DFT results

Calculations on the Cu_{i}-Mg_{Hf} complex in monoclinic HfO2 (charge +2, spin 1/2, about C1 symmetry, nucleus: Hf with 7 O at 2.03 to 2.26 Å, 2.12 Å from the atom with the most spin) with hybrid DFT (HSE06) (remark: hardly checked against measurements for such a metal; the isotropic part lacks core polarization) yield a ¹⁷⁷Hf principal hyperfine coupling constant (smallest in magnitude) of -19.6 MHz, a hafnium-177 hyperfine interaction tensor eigenvalue with the middle absolute value of -20.6 MHz and a ¹⁷⁷Hf A-tensor eigenvalue of largest magnitude of -22.1 MHz.